Computed values

r2SCAN+rVV10 gives the 180° polarization domain wall on (314̄0) in wurtzite-structure GaN (an IDB* with a kink every 3½ cells, whose step moves those kinks, at +1% biaxial strain across the polar axis) (remark: not checked against measurements) a wall energy of 358.7 mJ/m², a barrier for the whole wall to move one step of 142.3 mJ/m², a field that removes the barrier for the whole wall to move at 0 K of 25 MV/cm and a change in polarization across the wall of 260.7 μC/cm².
r²SCAN gives the 180° domain wall on (010) in polar orthorhombic (Pca21) ZrO2 (with the tetragonal pattern kept and the polar layers in register, strained across the polar axis by -3% along a and 0% along b) (remark: not checked against measurements; the wall didn't survive in r2SCAN+rVV10) a wall energy of 252.4 mJ/m² and a barrier for the whole wall to move one step (with oxygen staying in its cation tetrahedron) of 22.8 mJ/m².
GGA-PBEsol gives the 180° (100) wall between ferroelectric domains of Pca21 orthorhombic HfO₂ (with the tetragonal pattern kept and the polar layers shifted by half a cell, at -1% biaxial strain across the polar axis) (remark: not checked against measurements) a wall energy of 500.8 mJ/m², a barrier for the whole wall to move one step (with oxygen staying in its cation tetrahedron) of 8.2 mJ/m² and a change in polarization across the wall (with oxygen staying in its cation tetrahedron) of 114.8 μC/cm².
r²SCAN predicts that the 180° (100) wall between ferroelectric domains of Pca21 orthorhombic Hf₀.₅Zr₀.₅O₂ (with the tetragonal pattern kept and the polar layers in register, cations ordered in planes that alternate along c, at +2% biaxial strain across the polar axis) (remark: not checked against measurements) has a wall energy of 170.4 mJ/m², a barrier for the whole wall to move one step (with oxygen staying in its cation tetrahedron) of 94.3 mJ/m² and a change in polarization across the wall (with oxygen staying in its cation tetrahedron) of 86.3 μC/cm².